Formula; Case; Theory; Remark; Energy of O in the interstitial position above its ground-state configuration there [eV]
O diffusion along the coincidence interface of Ir(111) with O-terminated α-quartz SiO2(0001); 13:4 heterointerface supercell, azimuthal angle 13.9°, misfit strain of -0.4% and -0.4% accommodated in SiO2; DFT-PBEsol; "the same calculation in r2SCAN missed its lab check; an idealized interface; metastable, as the host can rebuild around the defect"; 0.00